## orthorhombic Fe6In2SnPb3 [Imm2, no. 44]
PBEsol results
remark: not the ground state
ΔEf: 0.2 eV atom⁻¹

## tetragonal Pb4CdS3Se2 [I4mm, no. 107]
r²SCAN results
ΔEf: -0.7 eV atom⁻¹